Br₄PbSr (C2/m, #12) / r²SCAN+rVV10 / electron effective mass along the b axis: 0.30 m_e / m_e* at 16° from a: 0.95 m_e / electron mass 16° off the ab-plane normal: 3.6 m_e
Br₈MnTl₆ (Fm3̄m, #225) / r²SCAN+U+rVV10 / abs(m_spin) on Mn (SOC): 4.59 μ_B